Task: estimate the r²SCAN result for Au migration by the vacancy mechanism in Ta2AlC (P63/mmc) (on Al's site, paired with a vacancy of Al).
Answer: μ(Au) in the lowest-energy state 0 μB, relaxation volume in the lowest-energy state 2.5 Å^3, nearest gold-tantalum separation in the lowest-energy state 2.87 Å and nearest gold-aluminum separation in the lowest-energy state 2.98 Å